compound & symmetry & case & method & remark & result \\
\hline
orthorhombic S$_2$Si & No. 72 & tin on the silicon site, 1 of 16 replaced & DFT-PBE & doubtful: it includes the strain energy of another functional's geometry & ΔE$_{sub}$ 1.32 eV \\
Bi2Sb2Se3Te3 & Cm & sheet, 1 layer & r2SCAN+rVV10 & doubtful: it includes the strain energy of another functional's geometry & E$_{form}$ -0.21 eV atom⁻¹ \\
(11$\bar{2}$0)-oriented trigonal MgTe$_2$Zn surface & No. 156 & 8.8 Å slab & PBE+D3 & - & ionization potential (IP) 5.58 eV \\
hexagonal Ge$_3$N$_8$Si$_3$ & No. 174 & neutral nitrogen vacancy (next to 3 Ge), 28-atom supercell, referenced to the pure elements & SevenNet-l3i5 (machine-learned potential) & - & defect formation energy 1.67 eV \\
orthorhombic AsIn$_3$Sb$_2$ & No. 44 & -0.75% biaxial strain in the (100) plane ({110} of the parent cubic lattice) & DFT-PBEsol & - & lattice parameter along the a axis 4.486 Å; lattice parameter b 4.546 Å; unit-cell edge length c 18.93 Å \\
monoclinic As$_3$GaIn$_3$P & No. 6 & - & DFT-PBEsol & - & volume per atom 26.1 Å3/atom \\
InN$_2$Sc & - & slab cut parallel to the (11$\bar{2}$0) plane, ~8 Å slab cut parallel to {110} of the cubic parent structure, with As occupying the outermost N sites & rev-vdW-DF2 & - & electron work function 4.54 eV \\
orthorhombic PdPtSi$_2$ & No. 31 & - & MACE-MPA-0 (machine-learned potential) & - & bulk modulus 165 GPa \\